DFT results

[a learned potential, which relaxed it where DFT didn't] Zr4PN3 [R-3m]: volume, as a learned potential alone relaxes it = 13.29 Å³ per atom, formation energy, as a learned potential alone relaxes it = -1.698 eV per atom, energy above rivals, as a learned potential alone relaxes it = 116 meV per atom
[r2SCAN+rVV10] SnAlCaH [P3m1]: density = 3.80 g/cm³, energy above competing phases = 14 meV/atom, cohesive energy = 3.40 eV/atom
[r2SCAN+rVV10] SnZnPt [R-3m]: density = 10.79 g/cm³, energy above competing phases = 68 meV/atom, cohesive energy = 4.19 eV/atom, states at Fermi level = 0.33 per eV per atom
[r2SCAN] Mn3GeN [I4/mcm]: density = 6.66 g/cm³, energy above competing phases = 9 meV/atom, cohesive energy = 4.06 eV/atom, states at Fermi level = 0.39 per eV per atom
[PBEsol] Hg2CuMg3Ba3 [P-62m]: magnetic moment = 0.00 μB/atom
[r2SCAN] bismuth monoxide [R-3m], wavelength: 633, thickness: 10: least plasma energy over polarisations = 0.75 eV, reflectance at 633 nm = 36 %, plasmonic quality −ε1/ε2 at 633 nm = 0.00, lightness L* = 69, redness a* = -6, yellowness b* = 11
[PBE] Ga3Zr5 [I4/mcm]: magnetic moment = 0.00 μB/atom
[HSE06] WSbAsO6 [Pc]: calculated least direct gap = 2.80 eV